Computed values

1. galena (lead(II) sulfide): RPBE G_VRH 28.16 GPa, Young's modulus (Voigt–Reuss–Hill average) 70.43 GPa, elastic stiffness c11 108.1 GPa, elastic stiffness c12 16.54 GPa, elastic stiffness c44 20.11 GPa [observed: shear modulus = 34.3 GPa (treated as isotropic solid), Young's modulus = 68.95 GPa (polycrystal, resonant ultrasound spectroscopy), C11 = 127 GPa (galena, single crystal, 298 K), C12 = 29.8 GPa (300 K), C44 = 24.8 GPa (galena, single crystal, 298 K)]
2. ZnCl2 (P42/nmc): r2SCAN+D3(BJ) G_VRH 11.09 GPa, Young's modulus (Voigt–Reuss–Hill average) 28.42 GPa, elastic stiffness c11 64.97 GPa, elastic stiffness c12 2.83 GPa, elastic stiffness c13 14.44 GPa
3. InBN2 (#115): GGA-PBE G_VRH 109.6 GPa, Young's modulus (Voigt–Reuss–Hill average) 278.8 GPa, elastic stiffness c11 372.3 GPa, elastic stiffness c12 70.13 GPa, elastic stiffness c13 140.3 GPa
4. In4As3Sb (#25): PET-OMat-S (machine-learned potential) G_VRH 22.87 GPa, Young's modulus (Voigt–Reuss–Hill average) 58.60 GPa, Poisson's ratio νH in the Hill approximation 0.281, empirical Vickers hardness estimate 3.453 GPa, longitudinal wave velocity of the polycrystalline aggregate 3.750 km s⁻¹, shear sound speed (polycrystalline) 2.069 km s⁻¹